We ran r2SCAN+rVV10 on MnCH3PO3·H2O (Pnma) and found that its stabilization energy of the most stable spin configuration found, collinear or not, relative to the trial's own configuration is 0.0 meV per magnetic atom, its energy gain of noncollinear order at fixed geometry is 0.0 meV per magnetic atom, its E(lowest collinear) − E(noncollinear) is 0.0 meV per magnetic atom, its noncoplanar energy gain ΔE vs. the lowest collinear or coplanar spin arrangement is 0.0 meV per magnetic atom, its ΔE = E(FM) − E(lowest order, noncollinear included) is 14 meV per magnetic atom and its magnetization allowing for noncollinear spins is 0.00 T. When GeSiN2S (C2) is calculated with r2SCAN+rVV10, the calculated direct gap E_g^dir is 2.27 eV. We ran r²SCAN on Nb15Ga (Pm-3m) (no spin) and found that its cell volume per atom is 17.9 Å³/atom. When Cs8AuTl3In8 (R-3c) is calculated with r2SCAN+rVV10, the cell volume per atom is 43.1 Å³/atom. When W3Si4 (I4/mmm) is calculated with r²SCAN, the mass per unit volume is 11.46 g/cm^3, the E_compound − E_competing phases is -3 meV atom⁻¹, the cohesive energy is 6.35 eV atom⁻¹ and the total DOS at the Fermi energy is 0.15 per eV per atom. We ran r2SCAN+rVV10 on CuCo2Se3 (C2/m) (remark: the magnetic order is undecided) and found that its net magnetic moment μ is 0.05 Bohr magnetons per atom. We ran GGA-PBEsol on the Ti2Mn3Al(11-22) surface (P63/mmc) (non-spin-polarized) and found that its E_vac − E_F is 4.30 eV. When SrHgPb (P63mc) is calculated with r²SCAN, the E_f is -0.59 eV atom⁻¹. We ran PBEsol+DMFT at 600 K with a fixed double counting, paramagnetic on Fe6AlGe (P4/mmm) and found that its DMFT gap in the paramagnetic phase is 0.0 eV, its DMFT mass enhancement is 4.29, its γ_DMFT per f.u. is 251.4 mJ/(mol K²), its largest single-axis instantaneous local moment from dynamical mean-field theory is 2.27 Bohr magnetons and its largest persistent on-site moment along one axis in the paramagnetic DMFT solution is 1.68 Bohr magnetons. When YMg3N3 (P63/mmc) is calculated with r²SCAN, the mass per unit volume is 3.62 g/cm^3, the E_compound − E_competing phases is 298 meV atom⁻¹ and the cohesive energy is 4.29 eV atom⁻¹. When ErYSeO6 (P212121) is calculated with r2SCAN+rVV10 (remark: 4f moments left out), the net magnetic moment μ is 0.00 Bohr magnetons per atom. When MnSnAs2 (I-42d) is calculated with r2SCAN+rVV10, the mass per unit volume is 5.16 g/cm^3, the E_compound − E_competing phases is 62 meV atom⁻¹ and the cohesive energy is 3.47 eV atom⁻¹. We ran r2SCAN+rVV10 on YInHfTe5 (P21/c) and found that its E_f is -0.97 eV atom⁻¹. We ran HSE on Na5ScHf2S8 (C2/m) and found that its net magnetic moment μ is 0.00 Bohr magnetons per atom. We ran r2SCAN+U on TiV2O6 (Pbcn) and found that its cell volume per atom is 10.0 Å³/atom. We ran r2SCAN+U on MnFeIn2O6 (P-6m2) and found that its calculated E_g is 1.07 eV. When KV3O8 (P21/m) is calculated with r2SCAN+rVV10, the cell volume per atom is 13.7 Å³/atom. When vaterite LuBO3 (C2/c) is calculated with r²SCAN, the electronic part of the relative permittivity at the r²SCAN level is 3.38. When the Cu(SO2)4(AsF6)2(010) surface (P21/c) is calculated with r2SCAN+rVV10, the γ_surf is 0.15 J/m². We ran r²SCAN on the Sc3AlO(111) surface (Pm-3m) and found that its γ_surf is 1.44 J/m². We ran r²SCAN on Zn3In2O4 (R-3m) and found that its cell volume per atom is 14.3 Å³/atom. We ran r2SCAN+rVV10 on Y2IrSe5 (C2) and found that its E_f is -1.29 eV atom⁻¹. We ran r²SCAN on MoGe3P5 (P63/mmc) and found that its cell volume per atom is 20.7 Å³/atom. When Ag2TaNbTe5 (P-1) is calculated with r2SCAN+rVV10, the mass per unit volume is 8.13 g/cm^3, the E_compound − E_competing phases is 19 meV atom⁻¹, the cohesive energy is 4.11 eV atom⁻¹ and the total DOS at the Fermi energy is 0.18 per eV per atom.